rev-vdW-DF2 run on NH2/NH-terminated β-Si3N4(0001) (6.0 NH2 nm⁻², 6.0 NH nm⁻²), band of the antisymmetric C-H stretch of CH3 bonded to N (the lower in wavenumber of 2 such; 3 modes per cell) at the reacting site after the step N-H* + Hf(NMe2)4 → N-Hf(NMe2)3* + HNMe2, simulation cell of 1.5 nm² (remark: such values missed their lab check in r2SCAN+rVV10; the product may have lower forms) finished: mean harmonic wavenumber weighted by IR intensity = 2847 cm⁻¹
r²SCAN+rVV10 run on a-HfO2 (6.7 OH/nm²), reaction [C4H9S]* + HfCp(NMe2)3 → NMe2* + [C4H9S]Hf(C5H5)(NMe2)2 (HfCp(NMe2)3 = (cyclopentadienyl)tris(dimethylamido)hafnium) at a full inhibitor layer of butanethiol (bound by BuSH + OH* → C4H9S* + H2O; 3.3 per nm²), less one molecule per cell,, supercell area of 1.19 nm² (remark: not checked against measurements; in the adsorbed product the ligand only bridges to the surface; one patch of a glass that a learned potential made) finished: ΔEr for forming the adsorbed products from the non-interacting reactants = -0.34 eV
transition-state theory on r²SCAN+rVV10 run on bare Ru(0001), HfCl4 adsorbed on a full inhibitor layer of trimethylamine (bound by NMe3 → C3H8N* + ½ H2; 3.2 per nm²), 1.57 nm² cell, gas at 10 Pa (remark: not checked against measurements; it binds more strongly between the inhibitors; rates may be too high at low temperature; with estimated vibrations) finished: log10 θ_mol,eq (fractional, non-reactive) at 250 °C = -9.1
ωB97M-V//PBE0-D3(BJ) run on the gas-phase reaction [BCl2(NEtMe)]2 → 2 BCl2(NEtMe) (remark: not checked against measurements) finished: dissociation enthalpy (T = 298 K) = 64.1 kJ mol⁻¹, Gibbs energy change on reaction at 298 K and 1 bar = -13 kJ mol⁻¹, Gibbs energy change on reaction at 500 K and 1 bar = -63 kJ mol⁻¹, Gibbs energy change on reaction at 700 K and 1 bar = -111 kJ mol⁻¹
HSE06 run on an O vacancy in amorphous Ga-Zn oxide (Ga:Zn = 2:1), 168-atom sample no. 8 (remark: a learned potential made the glass; not checked against measurements; the RPA puts such levels lower in energy; corrected for the glass's own relaxation) finished: trap depth below EC of the (+2/0) level, with the energetically preferred site taken for each charge = 0.50 eV
r2SCAN run on amorphous gallium-zinc oxide (1:1 Ga:Zn), Ga atom (neighbours O at 1.81, 1.81, 1.85 and 1.86 Å; nearest metal Zn at 2.86 Å; 4.75 Å from the defect) at an O vacancy (charge +1; the missing O was bonded to 1 Ga and 2 Zn; nearest metals Ga at 1.8 Å, Zn at 2.1 Å, Zn at 2.2 Å, Ga at 2.9 Å and Ga at 3.3 Å) (remark: a learned potential made the glass; this form is never the stable one in HSE06) finished: s contribution to the local spin moment in the PAW sphere = 0.006 electrons, spin-up minus spin-down p occupancy of the atom's PAW sphere = 0.008 electrons, atomic d spin population ρd within the PAW radius = 0.002 electrons
PBEsol run on Re_5 cluster supported on a WSe2 monolayer, lowest-energy geometry found, no chemical reaction with the support (remark: the same calculation in r2SCAN+rVV10 missed its lab check) finished: excess energy per atom relative to the bulk metal = 3.72 eV, energy released per atom on forming the adsorbed cluster from free gas-phase atoms (positive if exothermic) = 5.06 eV
PBEsol ΔSCF on r²SCAN+rVV10 geometries run on bare TiSi2 (001) substrate (C54 phase), surface Ti atom (bonded to 8 Si, and to Cl and Ta of the adsorbate; level with the adsorbate-free surface's top heavy atom; one of 2 alike) beside intact adsorbed TaCl5, surface concentration Γ = 0.64 nm⁻² (remark: its lab check passed, but had no case like this; the thin slab distorts; the surface is metastable, as it has a lower form; at best metastable, as a reacted form is lower) finished: Ti 2p3/2 CLS relative to the substrate component = 0.56 eV